amorphous HfO2 surface with an OH density of 6.7 nm⁻², inhibitor layer of iodoethane (bound by EtI → C2H5* + I*), surface cell area 1.19 nm²; rev-vdW-DF2//r²SCAN+rVV10 (remark: r2SCAN+rVV10 missed its lab check on layers' densities and losses; one patch of a glass that a learned potential made); reaction energy per added molecule from 0 to 0.8 per nm²: -1.13 eV; reaction energy per added molecule from 0.8 to 1.7 per nm²: -1.03 eV; reaction energy per added molecule from 1.7 to 2.5 per nm²: 0.02 eV